Task: estimate the r2SCAN meta-GGA result for an O atom (bonded to 1 In, 1 Ga and 1 Zn; 3.03 Å from the defect) at interstitial H (charge -1; as H on metal; nearest metals Ga at 1.6 Å, In at 2.6 Å, Zn at 2.7 Å, In at 3.4 Å and Ga at 3.6 Å) in a-InGaZnO4 at a low density of 4.75 g/cm³ (remark: such values missed their lab check; a learned potential made the glass; usually not the lowest form at this charge).
Answer: ¹⁷O C_Q 5.01 MHz and η_Q 0.45